First-principles data

pristine (010) facet of Pnma NiSi (smallest lattice constant b), Cl atom (bonded to Zr, and to Ni of the surface) of intact adsorbed ZrCl4, coverage 0.89 per nm²
functional: RPBE ΔSCF on r2SCAN+rVV10 geometries
remark: its lab check passed, but had no case like this; the thin slab distorts; the surface is metastable, as it has a lower form; a bond of the surface opens
Cl 2p3/2 binding energy (referenced to the Fermi level, calibrated to one measured line): 198.58 eV

gaseous B(PH3), name: (phosphine)boron
functional: ωB97X-D3(BJ)
remark: a ground state's spin is unsure
stockholder (Hirshfeld) charge on B: -0.23 e
Hirshfeld charge of the phosphine ligand: 0.23 e
Hirshfeld spin population on the B atom: 0.69
Hirshfeld spin population on the PH₃ ligand: 0.31

nickel (Ni) (space group Fm$\bar{3}$m, cubic), atomic S adsorbate on the (111)-oriented surface, unreconstructed, with the B step (close-packed, with a triangular microfacet), on the vicinal (332) surface with terraces 11.3 Å wide, one S per 7.3 Å of step, with S at the step, in an hcp hollow, bonded to 1 Ni of the step's edge and 2 Ni of the terrace
functional: PBEsol
magnetic moment on the S atom: 0.0 Bohr magnetons

homogeneous gas reaction NbF$_{5}$ + SiCl$_{3}$ → NbF$_{4}$ + SiCl$_{3}$F (abstraction route)
functional: r2SCAN-D4//ωB97X-D3(BJ)
remark: the same calculation in ωB97M-V missed its lab check on activation energies
activation enthalpy at 298 K relative to the separated reactants on the doublet surface: 1.3 kJ mol⁻¹

wz-GaN with a cation-site Sc concentration of 50%, (0001) film at +3% biaxial strain, one quasi-random Ga24Sc24N48 cell, uniform polarization reversal through the layered hexagonal structure
functional: LDA
ferroelectric polarization P$_{s}$ along c, half of the total reversal 2P_s: 66.1 μC cm⁻²

wz-AlN:Ca,Zr with 4.17% Ca and 4.17% Zr as percentages of all cation sites, stress-free, one quasi-random Al44Ca2Zr2N48 cell, single domain
functional: LDA
remark: the same calculation in r2SCAN+rVV10 missed its lab check
piezoelectric strain constant d$_{33}$: 8.8 pm/V
piezoelectric strain constant d$_{31}$: -3.5 pm/V
piezoelectric strain constant d$_{15}$: -3.6 pm/V
d33,f (clamped film, along c): 6.04 pm/V

layered hexagonal (held flat) GaN with Be on 18.8% of the cation sites and compensating vacancies on 6.25% of the N sites, stress-free, one quasi-random Ga39Be9N45 cell
functional: LDA
remark: not checked against measurements
lattice constant a: 3.252 Å
lattice constant c: 4.501 Å

O-deficient, Zn-doped monoclinic Hf$_{0.5}$Zr$_{0.5}$O$_{2}$ (P21/c), 3.12% of cation sites holding Zn and 1.56% of O sites empty for charge neutrality, clamped to the polar phase's (111) plane at 0% biaxial strain, in its own lowest orientation, one quasi-random Zr16Hf15ZnO63 cell
functional: r2SCAN+rVV10
remark: not checked against measurements; the monoclinic phase is strongly distorted
theoretical bandgap energy (counting any defect levels): 4.3 eV

amorphous phase of InGaZnO$_{4}$ (3 K/ps quench), Zn atom (bonded to 4 O; 3.24 Å from the defect) at an O vacancy (charge +2; the missing O was bonded to 2 In, 1 Ga and 1 Zn; nearest metals In at 2.3 Å, Zn at 2.4 Å, In at 2.4 Å, Ga at 2.7 Å and Zn at 3.2 Å)
functional: LAK on r2SCAN geometries
remark: such values missed their lab check; a learned potential made the glass
C_Q(⁶⁷Zn): 14.9 MHz

second transition state in the aqueous cleavage of the Si-Si bond of SiH2(OH)-SiF3 (a cluster model of silicon) by water, 3 further explicit waters, in pure water, associative path; at this point: H transfer
functional: B3LYP-D4/C-PCM
r(Si–Si_leaving): 2.531 Å
modulus of the imaginary frequency ω$_{i}$: 438 1/cm

the reaction CHCHCCHO* → CHCHCCO* + H* on Cu(111)
functional: r2SCAN+rVV10//rev-vdW-DF2
remark: the same calculation in rev-vdW-DF2 missed its lab check
activation energy from the adsorbed reactant: 1.04 eV

gaseous Al(CH3CH(CH3)O)I2
functional: PBE0-D3(BJ)
bond length between the central Al atom and the ligand O atom: 1.669 Å
shortest Al-I distance from center to ligand: 2.446 Å
max. Al-I bond length in the coordination sphere of the central Al: 2.46 Å
IAO partial charge of the central Al atom: 0.82 e
Bader atomic charge at the Al centre: 2.30 e